First-principles data

We ran RPBE//rev-vdW-DF2 on Al(CH3)2 adsorbed on Al/Ir-terminated IrAl(110) precovered with 7.8 Cl per nm² (1.02 nm² cell) (remark: the same calculation in rev-vdW-DF2 missed its lab check on clean surfaces) and found that its reaction energy of formation from solid aluminum, gaseous CH4 and gaseous H2 is 0.41 eV.

When Zr substituting for Co at the coincidence interface of Si-terminated CoSi2(111) with Ta-terminated WC-type TaN(0001) (one solute atom per 0.86 nm², matched at 7:12 surface cells, rotated by 10.9°, TaN strained by -2.2% and -2.2%) is calculated with GGA-PBEsol (remark: the same calculation in r2SCAN missed its lab check; an idealized interface, with no sites tried inside the TaN; the conductor would break within itself first), the Rice-Wang change in cleavage work per impurity atom (negative when embrittling), impurity left on the CoSi2 side of the cleaved interface is 0.05 eV.

We ran harmonic transition-state theory on optB88-vdW//rev-vdW-DF2 on the elementary step N2* → 2 N* on Ti5Si3(0001) with mixed Si/Ti termination (remark: the same calculation in rev-vdW-DF2 missed its lab check on barriers; the program warned about an electronic state; an adsorbed atom has sunk below the surface) and found that its log10(k_rev/s⁻¹) at 300 °C, per site at unit coverages is -47.6.

When Rh on the In site (Rh_In) in wurtzite InN (atoms exchanged with reservoirs of the pure elements) is calculated with rev-vdW-DF2 with HSE06 band edges (remark: an unsure finite-size correction; not checked against measurements), the midgap formation energy is 1.42 eV and the ground-state defect charge for E_F − E_V = E_g/2 is 2 e.

We ran collision-limit rate theory on PW6B95-D3(BJ)//ωB97X-D3(BJ) on the gas-phase ligand exchange TiHCl3 + BH3 → TiH2Cl2 + BH2Cl (remark: not checked against measurements; no saddle was found, and the real rate may be far lower; the pair may be trapped as a complex) and found that its log10 of an upper bound on the high-pressure-limit rate coefficient in cm³ molecule⁻¹ s⁻¹ at 100 °C is -21.8, its log10 of an upper bound on the high-pressure-limit rate coefficient in cm³ molecule⁻¹ s⁻¹ at 200 °C is -18.9, its log10 of an upper bound on the high-pressure-limit rate coefficient in cm³ molecule⁻¹ s⁻¹ at 300 °C is -17.0 and its log10 of an upper bound on the high-pressure-limit rate coefficient in cm³ molecule⁻¹ s⁻¹ at 400 °C is -15.7.

When (001)-oriented polar orthorhombic Hf0.5Zr0.5O2 (space group Pca2_1) between short-circuited titanium-terminated TiN(111) electrodes (8-cation-plane film, ordered alloy, TiN (rock salt) strained in-plane to the film, abrupt interfaces, single domain, P referenced to cubic fluorite, Pt replacing the metal in the electrode's interfacial plane at the top interface, P pointing toward the top interface) is calculated with TASK on r²SCAN+rVV10 geometries (remark: not checked against measurements; an electrode reconstructed), the out-of-plane electric field E_z inside the film (negative if antiparallel to P) is 10.8 MV/cm.

We ran RPBE//r²SCAN+rVV10 on the reaction O(surface) + 2 HF(g) → 2 F(surface) + H2O(g) on fluorinated monoclinic HfO2 (001) slab, 7.6 bridging F per nm², 3.8 O per nm² replaced by 2 F each (lateral cell area of 1.05 nm²) (remark: not checked against measurements; the starting surface has a lower form) and found that its coverage-averaged reaction energy, 0 → this coverage is -1.27 eV and its average ΔE of reaction over the coverage range from 2.8 per nm² to the present coverage is -1.19 eV.

We ran LC-ωPBE-D3(BJ)/SMD//B3LYP-D4 on the aqueous reaction of water with the InN model cluster In(OH)F(H2O)-NHIn(OH)2(H2O) that breaks the In–N bond (3 extra explicit H2O, pure water, hydrolysis reaction) (remark: this method missed its lab check; the change with temperature is unreliable; the metal has fewer neighbors than in many solids, so may react far more easily than its film; the metal may hold too few waters; ωB97M-V's barriers on metals are below measured ones; forms with a further bridge, which can be much lower, were left out) and found that its log10 k (Eyring, per bond, k in s⁻¹, 80 °C, pure water) is 3.2.

When an individual Co adatom on Ti(0001) at +3% (tensile) in-plane biaxial strain is calculated with GGA-PBEsol (remark: the same calculation in r2SCAN+rVV10 missed its lab check on metal adatoms; functionals disagree on its spin; one such structure, met by chance), the free-atom-referenced adsorption energy once the atom has entered or restructured the surface is -6.218 eV.

We ran HSE on Ga on As's site next to S on As's site in zinc-blende GaAs (F-43m) (charge 0, spin 1/2, about C1 symmetry, nucleus: As with 4 Ga at 2.45 to 2.49 Å, 3.94 Å from the atom with the most spin) (remark: sensitive to the k-mesh; the isotropic part lacks core polarization; in a test radical the isotropic part was over 25% off the all-electron value) and found that its ⁷⁵As isotropic hyperfine coupling constant a_iso is 61.4 MHz and its axial hyperfine interaction parameter b for ⁷⁵As (where A∥ = a + 2b) is 23.4 MHz.

When an ordered monolayer of the aminosilane C11H19NSi (O-H* + R-SiMe2(NMe2) → O-SiMe2R* + HNMe2, R = benzyl) on β-Si3N4(0001) substrate with 6.0 OH sites/nm² and 6.0 NH sites/nm² (2 molecules/nm², 1 per cell) is calculated with BEEF-vdW on rev-vdW-DF2 geometries (remark: this kind of calculation missed its lab check; such changes were mostly too negative), the Φ_coated − Φ_uncoated (step in E_vac at zero band bending) is -0.93 eV.

When Ru(CH2CHCHCH2)(CO)3(a) → Ru(CH2CHCHCH)(CO)3(a) + H(a) on the Ru(0001) facet is calculated with harmonic transition-state theory on RPBE//rev-vdW-DF2 (remark: a ligand is bound by another atom than usual), the log10 of the forward rate coefficient in s⁻¹ at 200 °C is 10.8, the log10 of the forward rate coefficient in s⁻¹ at 300 °C is 11.3, the log10 of the forward rate coefficient in s⁻¹ at 400 °C is 11.6 and the log10(k_rev/s⁻¹) at 300 °C, per site at unit coverages is 7.7.

When SiH3SiH2SiH2 adsorbed on Si-terminated MnP-type RhSi(011) (axes b < a < c) precovered with 10.1 F per nm² (simulation cell of 1.58 nm² in the surface plane) is calculated with rev-vdW-DF2 (remark: the surface itself rearranges; the layer has a lower arrangement that the search missed; may include a further rebuilding of the surface), the Bader charge on the adsorbate (net) is 0.68 e, the ΔΦ_ads is -0.71 eV and the highest unscaled harmonic adsorbate frequency ω_max is 2209 1/cm.

We ran ωB97M-V/SMD//B3LYP-D4 on HF2⁻ attack on a Si(OH)2F-OSi(OH)3 cluster representing SiO2 with Si–O bond rupture in aqueous medium (associative pathway, 6 additional explicit waters, etchant concentration 1 mol/L) (remark: this method missed its lab check) and found that its overall free-energy barrier ΔG‡ (25 °C, largest climb from the reactants or any earlier minimum) is 34.7 kJ/mol, its log10 k (Eyring, per bond, k in s⁻¹, 25 °C, 1 M etchant) is 6.7 and its dilute-limit log k at 25 °C (k = second-order Eyring rate constant per bond in M⁻¹ s⁻¹) is 7.1.

When the Ti-Y pair (Ti_Hf–Y_Zr) in HfZrO4 (#7) (polar orthorhombic phase, Hf and Zr in alternate (001) planes, charge 0, spin 1/2, about C1 symmetry, nucleus: O with 2 Hf at 2.02 to 2.19 Å and 1 Zr at 2.16 Å, 4.96 Å from the atom with the most spin) is calculated with HSE (remark: a lower, rearranged state exists), the a_iso(¹⁷O) is -4.21 MHz, the anisotropic part b of the ¹⁷O hyperfine interaction (A∥ = a_iso + 2b) is -3.99 MHz, the e²qQ/h for ¹⁷O is 1.77 MHz, the η_EFG is 0.42, the Voronoi atomic spin population ρ is 0.022 electrons and the l = 0 projected spin population in the atom's PAW sphere is 0.001 electrons.

We ran GGA-PBEsol on the band of the Si-O stretch of OH bonded to Si (the lower in wavenumber of 2 such; 3 modes per cell) at the reacting site after the step Ge-O-H* + HfCl4 → Ge-O-HfCl3* + HCl (earlier: GeCl4 binds at O-H and loses Cl as HCl, then H2O replaces the grafted group's Cl with OH, releasing HCl (three times)) on (101)-oriented alpha-cristobalite SiO2 with 4.9 Q3 Si-OH surface sites per nm² (lateral cell size 1.6 nm²) (remark: such values missed their lab check in r2SCAN+rVV10; the product may have lower forms) and found that its intensity-weighted average harmonic wavenumber is 897 1/cm.

When the Li-F pair (Li_Ga–F_i) in hexagonal GaN (total magnetic moment 0 μB for q = +1 and 1 μB for q = 0) is calculated with HISS (remark: the same atoms are lower as another defect; the spin is unsure; may be a broken-symmetry spin state; the carrier's state changes on the way, so the curve is extrapolated; from an extrapolated curve; such barriers missed their lab check, and real ones can be far lower), the E_b,n (classical, CC diagram, q = +1 before capture) is 1.65 eV.

We ran r²SCAN+rVV10 on the Pt(111)/wz-Al0.67Sc0.33N(0001)/Pt(111) heterostructure under short-circuit conditions (8 cation planes thick, ordered alloy with zigzag chains of the rarer cation, fcc Pt strained to fit the film, abrupt single-domain model, polarized from bottom to top, with one N vacancy in the layer of cation plane 3 from the bottom, one per 55 Å², neutral cell, planes counted from the interface that the polarization points away from) (remark: not checked against measurements) and found that its layer-resolved out-of-plane cation–anion polar shift (cation layer 7) is 0.53 Å and its layer-resolved out-of-plane cation–anion polar shift (cation layer 8) is 0.59 Å.

We ran LC-ωPBE-D3(BJ)/SMD//B3LYP-D4 on the aqueous cleavage of the Si-As bond of SiH2(OH)-AsH2 (a cluster model of arsenic-doped silicon) by OH⁻ with N(CH3)4⁺ (associative reaction path, 1 M etchant as a preformed complex, 3 added explicit waters) (remark: this method missed its lab check; the change with temperature is unreliable) and found that its per-bond log10 TST rate (rate in s⁻¹) for 1 M preassociated etchant at T = 80 °C is 3.6.

When the RuAl(100) surface reaction RuCl2(CO)3* → RuCl(CO)3* + Cl* (Al-terminated slab, 14.9 at./nm² of preadsorbed Al) (simulation cell of 1.07 nm² in the surface plane) is calculated with optB88-vdW//rev-vdW-DF2 (remark: the same calculation in rev-vdW-DF2 missed its lab check on clean surfaces' barriers; it may split as it lands; the layer is metastable; a lower path, on which other bonds change too, may exist), the E_a from the adsorbed reactant is 0.70 eV.

We ran RPBE//rev-vdW-DF2 on the reaction Zn(C2H5)2* → Zn(C2H5)* + C2H5* on W(110) (remark: this method puts whole depositions too far uphill) and found that its reaction energy E_rxn, non-interacting separate adsorbates is -0.86 eV.

We ran RPBE on rescaled r²SCAN geometries on the Si_Mo-O_i pair in Mo (#229) (108-atom host supercell) (remark: not checked against measurements; the interaction reaches far, so further shells and periodic images may matter; only an order of magnitude, with no vibrational entropy) and found that its log10 of the equilibrium association constant K = [XY]/([X][Y]) in dilute solution at 100 °C (pair and free-solute concentrations per host atom) is 11.0 and its log10 of the equilibrium association constant K = [XY]/([X][Y]) in dilute solution at 400 °C (pair and free-solute concentrations per host atom) is 6.2.

We ran r²SCAN on Ti on the Mo site (Ti_Mo) in MoP (#187) (Δμ_i ≤ 0 and vacancy E_f ≥ 0 as the only bounds on the rich limits, no limits from other compounds) (remark: not checked against measurements) and found that its defect formation energy of dissolved Ti, Mo-rich chemical potentials, bulk Ti reference is -0.95 eV and its defect formation energy of dissolved Ti, P-rich chemical potentials, bulk Ti reference is -2.36 eV.

When a Zn atom (with a share of the trapped electrons; neighbours O at 1.92, 2.03 and 2.25 Å; nearest metal Ga at 2.37 Å; 2.36 Å from the defect) at interstitial H (charge -1; as a hydroxyl; nearest metals Zn at 2.3 Å, Zn at 2.4 Å, Zn at 2.4 Å, Zn at 2.7 Å and Ga at 2.9 Å) in amorphous Ga-Zn oxide (Ga:Zn = 1:2) is calculated with HSE06 on r²SCAN geometries (remark: such values missed their lab check; a learned potential made the glass; it may ionize in a larger cell; metals trap two of the electrons, and in HSE06 such forms are almost never as stable as charge +1; includes a lasting rearrangement of the glass), the electric quadrupole interaction constant C_Q(⁶⁷Zn) is -28.1 MHz and the quadrupolar asymmetry is 0.70.